tetragonal Y<sub>7</sub>Pd<sub>2</sub>Zn in P4/mbm, no. 127
functional: r2SCAN
Y 4d PDOS at E<sub>F</sub> (states/eV/Y atom): 1.32
Pd 4d PDOS at E<sub>F</sub> (states/eV/Pd atom): 0.13
Zn 3d PDOS at E<sub>F</sub> (states/eV/Zn atom): 0.023

InSn5Te6 in C2/m
functional: r2SCAN+rVV10
In 5s PDOS at E<sub>F</sub> (states/eV/In atom): 0.72
In 5p PDOS at E<sub>F</sub> (states/eV/In atom): 0.070
Sn 5s PDOS at E<sub>F</sub> (states/eV/Sn atom): 0.075
Sn 5p PDOS at E<sub>F</sub> (states/eV/Sn atom): 0.18
Te 5s PDOS at E<sub>F</sub> (states/eV/Te atom): 0.019
Te 5p PDOS at E<sub>F</sub> (states/eV/Te atom): 0.26